DFT results

We ran PBE on orthorhombic In4SbBi3 (No. 51) (Pmma configuration, 50% heteroatomic pairs) and found that its ρ_calc is 8.085 g/cm^3, its mean nearest-neighbor separation is 3.118 angstrom, its lattice parameter a is 6.983 angstrom, its lattice parameter b is 6.983 angstrom and its c lattice constant is 10.18 angstrom. When rhombohedral CuMnS2 (No. 166) is calculated with PBE (remark: not the ground state), the ρ_calc is 4.885 g/cm^3, the mean nearest-neighbor separation is 2.491 angstrom, the lattice parameter a is 3.531 angstrom, the c lattice constant is 17.25 angstrom and the mean S-site bond distance (CN = 6) is 2.494 angstrom. When Li2AuNbO4 (P-6m2) is calculated with PBEsol, the ρ_calc is 5.693 g/cm^3, the mean nearest-neighbor separation is 1.996 angstrom, the lattice parameter a is 3.515 angstrom, the c lattice constant is 10.02 angstrom and the mean Au-site bond distance (CN = 3) is 2.030 angstrom. We ran PBE on orthorhombic HfZrSi2O8 (No. 21) and found that its ρ_calc is 5.416 g/cm^3, its mean nearest-neighbor separation is 1.844 angstrom, its lattice parameter a is 5.304 angstrom, its lattice parameter b is 9.893 angstrom, its c lattice constant is 5.304 angstrom and its mean Si-site bond distance (CN = 6) is 1.850 angstrom.